First-principles data

LaPtAs in P6₃/mmc, substitutional Ge on the As site (GeAs), 1 of 12 replaced; r²SCAN; density of states within about 0.4 eV of the Fermi level 0.255 states/eV per atom
Mg8Sn2Se5STe4 in Pm; r²SCAN; calculated band gap 0.71 eV
In₄Bi₃SbS₈ in R3̄m; r²SCAN; density 5.948 g/cm³; mean distance to the nearest neighbour 2.641 Å; lattice constant a 7.490 Å; lattice constant c 25.24 Å; mean distance from Bi to its 2 nearest neighbours 2.758 Å; mean distance from Sb to its 2 nearest neighbours 2.717 Å
AgLaO₂ in R3̄m; GGA-PBEsol; elastic constant C44 8.66 GPa; Poisson's ratio (Hill average) 0.390
CdHg2S3 in Cc, (010) surface, 18.6 Å film; PET-MAD-S 1.6+D3(BJ) (machine-learned potential); surface energy 0.47 J/m²
Al₂PAs in Pca2₁, (100) surface plane, film 13.6 angstroms in thickness; HSE06; mean distance to the nearest neighbour 2.347 Å; distance between the film's outermost nuclei 12.28 Å; shortest distance between two atoms 2.260 Å
Ag₉Cu in P4/mmm, (101) surface plane, film 8.5 angstroms in thickness; HSE06; calculated band gap 0.00 eV
LiMnBO3 in P-6, neutral F interstitial, 36-atom cell, from the pure elements; r2SCAN+rVV10 (remark: not the ground state); formation energy -2.19 eV
PrCo₂B₂ in I4/mmm, (101) surface plane, film 6.6 angstroms in thickness; GGA-PBEsol; mean distance to the nearest neighbour 2.097 Å; distance between the film's outermost nuclei 4.980 Å; shortest distance between two atoms 1.896 Å
Hf₈Sn in I4/mmm, (100) surface plane, film 14.2 angstroms in thickness; OFR2; work function 3.53 eV
Ca4Cd3HgGe4 in I-42m; GGA-PBEsol; volume 23.1 Å³ per atom
Sn₂GeSi₂ in C2/m, (100) surface plane, hydrogen-terminated film, 10.4 Å thick; r²SCAN; calculated band gap 0.33 eV
HfPtCuIn in F4̄3m, (110) surface plane, film 6.8 angstroms in thickness; HSEsol+SOC (remark: doubtful); density of states within about 0.2 eV of the Fermi level 0.510 states/eV per atom
MnFeAl₂ in Cmcm, (110) surface plane, film 4.1 angstroms in thickness; GGA-PBEsol; mean distance to the nearest neighbour 2.542 Å; distance between the film's outermost nuclei 2.669 Å; shortest distance between two atoms 2.530 Å
Hf5Zr3Pt2Cu2 in Cm; MACE-MPA-0 (machine-learned potential); bulk modulus 139 GPa
Ti₂VSe₆ in C2/m; HSE03; net magnetic moment 0.17 μB per atom
B2 GdAl in Pm-3m, (110) surface, 5.1 Å film; rMS-RPBEl; density of states within about 0.2 eV of the Fermi level 0.812 states/eV per atom; spin polarisation near the Fermi level 23.43 %; largest spin moment on one atom 7.064 μB
Ga2AlPAs2 in Imm2, (010) surface, 11.9 Å film; GGA-PBEsol; electron affinity 4.32 eV
Mg₅CuNi₂O₈ in P4/mmm, neutral Mg vacancy (VMg) (site 1 of 2), supercell of 32 atoms; r²SCAN (remark: doubtful); density of states within about 0.4 eV of the Fermi level 0.147 states/eV per atom; spin polarisation near the Fermi level 64.57 %; net spin moment of the cell 4.694 μB; largest spin moment on one atom 1.567 μB
MgZrTiO5 in Cm, neutral Zr vacancy (site 2 of 2), 48-atom cell; HSE06 (remark: doubtful: a hybrid seldom loses a moment, so this one has probably kept a false state from its start); calculated widest gap near the Fermi level 2.579 eV; calculated gap between filled and empty levels 2.579 eV; net spin moment of the cell 0.000 μB; largest spin moment on one atom 0.769 μB
InTaO₄ in I4₁md, neutral O vacancy (VO) (next to 2 In and 1 Ta), supercell of 24 atoms; RS-DDH; calculated widest gap near the Fermi level 2.913 eV; calculated gap between filled and empty levels 2.913 eV
Pb₃ZnSTe₃ in Amm2, (110) surface plane, film 10.3 angstroms in thickness; r²SCAN; ionization potential 4.89 eV
GaAl₆P₇ in R3, neutral Cu interstitial (Cuᵢ), pure-element reservoirs, 28-atom supercell; LDA (remark: doubtful: it includes the strain energy of another functional's geometry); formation energy 1.71 eV
Ru₅Ni in R32, substitutional Cu on the Ni site (CuNi), 1 of 4 replaced; GGA-PBEsol; substitution energy 0.55 eV